At the DFT (PBEsol) level, the band of the antisymmetric C-H stretch of CH3 bonded to N (the highest in wavenumber of 3 such; one mode per cell) at the reacting site after the step O-H* + Hf(NEtMe)4 → O-Hf(NEtMe)3* + HNEtMe on Ge(100)-(2×1), with one OH and one H on each dimer, and every OH on the same side of the row (1.3 nm² cell) (remark: not checked against measurements; the product may have lower forms) shows an infrared intensity per cell for polarization perpendicular to the surface of 0.6 km/mol.
According to r2SCAN-D4//ωB97X-D3(BJ), the gas-phase dissociative electron attachment e⁻ + AlMe(NH2) → Al(NH2) + CH3⁻ (remark: not checked against measurements) has a thermodynamic threshold energy at 0 K of 1.91 eV.
According to rev-vdW-DF2, an ordered monolayer of the alkyne C8H6 (R-C≡CH → RCC* + ½ H2, R = phenyl) on pristine Cu(111) (5.21 molecules per nm², 2 per cell) (remark: this kind of calculation missed its lab check; such tilts were far too large) has a mean tilt angle θ of the tails relative to the surface normal of 26 deg.
According to scalar-relativistic CCSD(T), the isolated neutral Na–I diatomic system (lowest electronic state found, classical scattering by the repulsive part of the potential, by centre-of-mass energy) (remark: not checked against measurements; less sure, as one determinant describes the pair poorly) has a diffusion cross section at 3000 eV of 0.521 Å².
According to r2SCAN-D4//ωB97X-D3(BJ), the gas-phase dissociative ionization e⁻ + Nb(NtBu)H → Nb(NtBu) + H⁺ + 2 e⁻ (remark: not checked against measurements) has a thermodynamic threshold energy at 0 K of 16.37 eV.
According to r2SCAN-D4//ωB97X-D3(BJ), the gas-phase ion-pair formation e⁻ + Ga(CH2Ph)Cl2 → Ga(CH2Ph)Cl⁺ + Cl⁻ + e⁻ (remark: not checked against measurements) has a thermodynamic threshold energy at 0 K of 7.50 eV.
At the PBEsol ΔSCF on r2SCAN+rVV10 geometries level, a C atom (bonded to 2 H, C and Ru) of intact adsorbed RuCpEt(CO)2 on Mo(110)-(2×1) with 0.5 ML of O in threefold hollow sites (coverage 0.89 per nm²) (remark: its lab check passed, but had no case like this) shows a C 1s binding energy (referenced to the Fermi level, calibrated to one measured line) of 283.46 eV.
According to a collision-limit estimate on PBE0-D3(BJ), the gas-phase reaction BCl(OiPr)2 → BCl(OiPr) + OiPr (remark: not checked against measurements) has an upper-bound log10 k(p→∞) at 200 °C, with k in s⁻¹ of -39.4, an upper-bound log10 k(p→∞) at 300 °C, with k in s⁻¹ of -28.9 and an upper-bound log10 k(p→∞) at 400 °C, with k in s⁻¹ of -21.5.
According to DFT (r2SCAN), a Ga atom (bonded to 5 O and 1 H; to 5 O without the defect; 1.74 Å from the defect) at an O vacancy holding one H (charge +1; as H on metal; the missing O was bonded to 3 Ga; nearest metals Ga at 1.7 Å, Ga at 1.9 Å, Ga at 2.1 Å, Ga at 3.3 Å and Ga at 3.4 Å) in a-Ga₂O₃ (remark: not checked against measurements; a learned potential made the glass; without the cell's charged background, about 0.2 eV higher per unit of positive charge; with the core hole its sign may differ) has an initial-state Ga 1s core-level shift (CLS) from the mean Ga binding energy in the defect-free film of 0.36 eV and a change in the atom's initial-state Ga 1s binding energy on introducing the defect of 0.06 eV.
According to optB86b-vdW on r2SCAN geometries, Ru impurity in copper dialuminide [No. 140] (rich limits set by the pure elements or spontaneous vacancies, ignoring other compounds) (remark: the same calculation in r2SCAN missed its lab check; this route is in doubt) has an equilibrium activation energy Q for diffusion via Al vacancies in the Cu-rich limit, measured from its lowest-energy site of 2.71 eV and an activation energy for Al-vacancy-mediated diffusion at equilibrium under Al-rich conditions, referenced to the most stable site of 3.67 eV.
According to DFT (r2SCAN), an In atom (bonded to 5 O; to 6 O without the defect; 2.73 Å from the defect) at an O vacancy (charge +2; the missing O was bonded to 4 In; nearest metals In at 1.8 Å, In at 2.3 Å, In at 2.7 Å, In at 2.7 Å and In at 3.4 Å) in indium zinc oxide (amorphous, 1 In per 1 Zn) (remark: not checked against measurements; a learned potential made the glass; the structure isn't a minimum in HSE06; includes a lasting rearrangement of the glass; without the cell's charged background, about 0.2 eV higher per unit of positive charge; with the core hole its sign may differ) has an initial-state In 1s core-level shift (CLS) from the mean In binding energy in the defect-free film of 0.62 eV and a change in the atom's initial-state In 1s binding energy on introducing the defect of -0.06 eV.
According to r2SCAN+rVV10, a zero-bias MIM junction of FE Hf₀.₅Zr₀.₅O₂(001) (Pca2_1) with Mo(110) on both sides (8 cation planes thick, ordered alloy, bcc Mo strained to fit the film, abrupt single-domain model, polarization counted from cubic fluorite, with 1/2 H added for each outermost cation at its top interface, polarized away from the top interface) (remark: not checked against measurements; includes any change in the interface's reconstruction) has an energy change from the stoichiometric interface (relative to H2 at 0 K, uncorrected) of -0.42 eV per H added.
At the DD-RSH-CAM level, interstitial B in ScAl7N8 [Cm] (an ordered alloy) (remark: a lower state may be missing; this method missed its lab check on levels) shows a zero-phonon line energy E_ZPL for capture of a hole by the defect with charge +2 of 3.06 eV, a relaxation energy E_rel (hole capture, initial charge +2) of 1.19 eV, an average phonon energy ⟨ħω⟩ for hole trapping at a defect of charge +2 of 93 meV, a Huang–Rhys factor (lower bound) for hole capture in the +2 charge state of 12.8, a classical barrier for nonradiative hole capture in charge state +2 of 0.73 eV and a photoluminescence peak energy for radiative recombination of a valence-band hole with the defect in charge state +2 of 1.86 eV.
According to ωB97M-V//ωB97X-D3(BJ), the gas-phase dissociation ZnMe(OCH2CF3)⁺ → Zn(OCH2CF3) + CH3⁺ (remark: not checked against measurements) has a dissociation energy at 0 K of 3.36 eV.
At the B3LYP-D4/C-PCM with no outer waters level, aqueous [Zn(NH3)2(OH)(H2O)2]⁺ (trigonal bipyramidal, singlet) shows an O–H bond length for the most positively charged H of 0.971 Å, a zero-point energy (ZPE) of 356.4 kJ mol⁻¹ and a ligancy of Zn of 5.
According to hybrid DFT (HSE06), Cd_{Si} in 4H-silicon carbide (on the 2b site with 4 C neighbours at a mean 1.89 Å) (remark: the host's gap may be too narrow) has a (+1/0) thermodynamic transition level above the valence band edge of 0.50 eV, a (+1/0) thermodynamic transition level below the conduction band edge of 2.64 eV, a (0/-1) thermodynamic transition level above the valence band edge of 0.94 eV, a (0/-1) thermodynamic transition level below the conduction band edge of 2.20 eV, a (-1/-2) thermodynamic transition level above the valence band edge of 1.40 eV and a (-1/-2) thermodynamic transition level below the conduction band edge of 1.74 eV.
According to DFT (r2SCAN), a single H atom trapped in an O vacancy in low-density amorphous InGaZnO₄ (4.75 g cm⁻³) (charge 0, with H bonded to In at 1.76 Å, In at 2.37 Å, and 2.40 Å from the nearest O) (remark: a learned potential made the glass) has a Bader charge of H of -0.40 e.
According to rev-vdW-DF2, dissociation of adsorbed TiCl₄ into TiCl₃* and Cl* on Al-terminated Al₃Ti(110) (remark: this method puts whole depositions too far uphill) has a reaction energy relative to isolated adsorbed species, without coadsorbate interactions of 0.41 eV.
According to ωB97M-V//ωB97X-D3(BJ), the gas-phase dissociation Si(nBu)Cl3 → SiCl3 + nBu (remark: not checked against measurements) has a BDE(0 K) of 3.98 eV.
At the detailed balance with unit sticking on optB88-vdW//rev-vdW-DF2 level, adsorbed Al(N(CH₃)₂)F₂ on the Al-terminated (110) facet of Al₃Ta (remark: the same calculation in rev-vdW-DF2 missed its lab check on binding energies) shows a log10 of the desorption rate constant in s⁻¹ at 200 °C of -10.4, a log10 of the desorption rate constant in s⁻¹ at 300 °C of -5.4 and a log10 of the desorption rate constant in s⁻¹ at 400 °C of -2.0.
According to r2SCAN+rVV10, one HCl molecule in H-free a-SiO_xC_y with 9 at.% C (cell composition Si₄₂C₁₀O₆₄) (at one cell's lowest site, centred 3.31 Å from the nearest atom of the undisturbed glass, closest contact H to O 2.15 Å, at rest) (remark: the glass is a bond-switching model; for the intact gas, which may also react with the glass) has a net molecular charge (Bader) of 0.01 e, a molecular bond length of 1.289 Å, a maximum host-atom displacement of 0.03 Å and a host strain energy of 0.02 eV.
According to PBEsol + Landauer transport, the bcc W(110) / C49 ZrSi2(001) junction (listed from the bottom up, matched at 12:3 surface cells, strained by up to 2.2%, each crystal's close-packed rows turned from the last one's by 17°) (remark: the same calculation in r2SCAN missed its lab check on sharp joins of pure metals; an idealized interface; may not be converged) has a Sharvin-corrected specific resistance of 3.64 fΩ m², an average electron reflection coefficient, incident from the bottom W of 79.4 %, an average reflection probability of electrons arriving from the overlying ZrSi₂ of 53.7 % and a G/A (Landauer) of 0.1830 ×10¹⁵ S/m².
According to r2SCAN ΔSCF on r2SCAN+rVV10 geometries, a C atom (in CO; bonded to O, and to Ti of the surface) of the adsorbed product of the step Ru(dmbd)(CO)3 → Ru(dmbd)(CO)2* + CO* (dmbd = 2,3-dimethylbutadiene) on bare TiN(100) (coverage 0.86 per nm²) (remark: its lab check passed, but had no case like this; the product may have lower forms) has a C 1s binding energy (referenced to the Fermi level, calibrated to one measured line) of 285.85 eV.
According to RPBE on r2SCAN geometries, the γ-line for a rigid shift of 1/2[11̄0] on the (111) plane of platinum dialuminide [No. 225] (between atomic planes 1.71 Å apart) (remark: not checked against measurements) has an unstable stacking fault energy γ_usf with relaxation only normal to the slip plane of 1202 mJ/m².